Calculated properties

Within LAK on r2SCAN geometries, an In atom (bonded to 6 O at 2.07 to 2.35 Å) in amorphous In-Zn mixed oxide with a molar In-to-Zn ratio of 2:1 (defect-free, quenched sample 6) (remark: such values missed their lab check, which had only other elements; a learned potential made the glass) is found to have a ¹¹⁵In NMR quadrupolar coupling parameter C_Q of -191 MHz.
Within RPBE//r2SCAN+rVV10, the reaction AlCH3(g) → AlCH3* (adsorption of a growth species) on H-covered InN(0001)-(2×2) surface with N adatoms (1.30 nm² cell) (remark: not checked against measurements; a bond of the slab itself opens) is found to have an adsorption energy E_ads (negative if bound) of -2.76 eV.
Within rev-vdW-DF2, Al(CH3)2F* → Al(CH3)2* + F* on Pt(111) (remark: this method missed its lab check; a bond is so stretched that an adsorbate may be little more than its pieces; the barrier may be far too high, as the path may not begin at the reactant's lowest pose; a reactant or product has no intact minimum) is found to have an activation energy from the adsorbed reactant of 1.65 eV.
Within LAK on r2SCAN geometries, an In atom (neighbours O at 2.13, 2.17, 2.19, 2.22 and 2.33 Å; H at 1.91 Å; nearest metal In at 3.25 Å; 1.91 Å from the defect) at an O vacancy holding one H (charge +1; as H on metal; the missing O was bonded to 4 In; nearest metals In at 2.1 Å, In at 2.1 Å, In at 2.4 Å, In at 2.5 Å and In at 3.5 Å) in In2O3 in the amorphous phase (remark: such values missed their lab check, which had only other elements; a learned potential made the glass) is found to have a ¹¹⁵In NMR quadrupolar coupling parameter C_Q of -153 MHz and a quadrupole asymmetry parameter η of 0.78.
H occupying an interstitial site under the Si-terminated (011) surface of MnP-structure RhSi (axes b < a < c, the most weakly bound atom of an adsorbed layer of 10.1 H atoms/nm² (8 per cell), with the others left on the surface, most stable site 2.15 to 4.3 Å deep) was studied in BEEF-vdW on rescaled rev-vdW-DF2 geometries (remark: the same calculation in rev-vdW-DF2 missed its lab check on pure metals), where its energy relative to the H adatom equals 1.12 eV.
The band of the bend of OH bonded to Hf and Si (the higher in wavenumber of 2 such; one mode per cell) at the reacting site after the step Hf-O-H* + InMe3 → Hf-O-InMe2* + CH4 (earlier: HfCl4 binds at O-H and loses Cl as HCl, then H2O replaces the grafted group's Cl with OH, releasing HCl (three times)) on hydroxylated (101) face of α-cristobalite SiO2 with 4.9 OH nm⁻² present as single silanols (1.6 nm² cell) was studied in r2SCAN+rVV10 (remark: the product may have lower forms), where its proportion of the band due to the named motion equals 73 %.
Within optB86b-vdW on r2SCAN geometries, the Pt(Ta) defect in trigonal ditantalum nitride in #162 (remark: not checked against measurements) is found to have a solution energy of Pt relative to bulk Pt and bulk Ta of 2.41 eV.
Within r2SCAN+rVV10 on r2SCAN geometries, brittle cleavage parallel to the (110) crystallographic plane of tetragonal barium titanate in #99 (tetragonal perovskite structure, a cut that shares one atomic plane's atoms between the two sides, with O outermost on both sides) (remark: not checked against measurements; in r2SCAN the structure is unstable, or nearly so, even before it's strained; this cut was chosen for its relaxed work, and a flat one may break fewer bonds) is found to have a sum of the unrelaxed surface energies of the two cleavage faces (γ1 + γ2) of 4.82 J/m2 and an ideal cleavage strength (rigid separation, estimated at the opening where the r2SCAN stress peaks) of 30.4 GPa.